[optB86b-vdW on r2SCAN geometries] VN (space group P-6m2), Ca solute, rich limits from the elemental reference phases or the onset of spontaneous vacancy formation, neglecting secondary compound phases (remark: the same calculation in r2SCAN missed its lab check; a structure wasn't relaxed in its final electronic state; this route is in doubt): equilibrium activation energy for diffusion by the V vacancy mechanism, relative to its most stable site (V-rich limit) = 6.46 eV, equilibrium E_a for V-vacancy-assisted diffusion from the ground-state site, N-rich = 3.73 eV